Simulation summary

crystal, symmetry, method, result
Au7V, No. 225, r²SCAN, states at the Fermi level per eV per atom of its element (V 3d) 1.66; states at the Fermi level per eV per atom of its element (Au 5d) 0.089
Cu2Ra2Se5Th, No. 12, r2SCAN+rVV10, nearest neighbours (Cu–Se) 2.44 Å; nearest neighbours (Th–Se) 2.88 Å; nearest neighbours (Ra–Se) 3.25 Å
π-Al9FeMg3Si5, -, r²SCAN, mean Bader basin volume (Mg) 6.4 Å³; mean Bader basin volume (Fe) 33.3 Å³; mean Bader basin volume (Al) 8.8 Å³; mean Bader basin volume (Si) 32.6 Å³
Co5Fe3, No. 229, r²SCAN, formation energy -0.15 eV/atom
BaNi4O16SrV4, No. 120, r2SCAN+U, largest spin moment within a sphere 1.68 μB; mean spin splitting in the top 1 eV of filled states 0.015 eV; mean spin splitting in the bottom 1 eV of empty states 0.017 eV; best other order less best altermagnet 0.0 meV per magnetic atom
BaF5Ga, No. 19, r²SCAN, electron density of states mass 0.58 m_e; effective density of conduction states at 300 K 1.1e+19 per cm³; distance to the next conduction band 0.44 eV; hole mass 18 m_e; hole density of states mass 21 m_e; effective density of valence states at 300 K 2.3e+21 per cm³
AgNpS4Ti, No. 74, r²SCAN, magnetic moment 0.57 μB/atom
triclinic Ag2Mo2O7, -, r²SCAN, elastic constant (C11) 157 GPa; elastic constant (C12) 55.3 GPa; elastic constant (C13) 68.9 GPa; elastic constant (C22) 57.3 GPa; elastic constant (C23) 49.0 GPa; elastic constant (C33) 101 GPa
Al2CaZn3, No. 191, r²SCAN, resistivity times mean free path along worst axis 15.0 ×10⁻¹⁶ Ω m²
Y6RhAu5, Immm, r²SCAN, colour CIELAB (L*) 67; colour CIELAB (a*) 6; colour CIELAB (b*) 5; colour CIELAB (C*) 8
Au2Ba5O2, No. 12, r2SCAN+rVV10, mean interband ε2 from 800 to 2500 nm 19
LaMg2Si2, I4/mmm, r²SCAN, interband ε2 (3 eV) 15; interband ε2 (5 eV) 6.7